r2SCAN+rVV10 gives the band of the bend of OH bonded to Si (mixed with the Si-O stretch of OH bonded to Si; motion of the slab's own bonds; the higher in wavenumber of 2 such; 2 modes per cell) at the reacting site before the step O-SiMe3* + Sn(NMe2)4 → O-Sn(NMe2)3* + SiMe3(NMe2) (earlier: SiMe3(NMe2) binds at O-H and loses NMe2 as HNMe2) on α-cristobalite SiO2(101) with 4.9 single silanols per nm² (1.6 nm² cell) (remark: not checked against measurements) an IR intensity per cell from the dynamic dipole normal to the surface of 32 km/mol.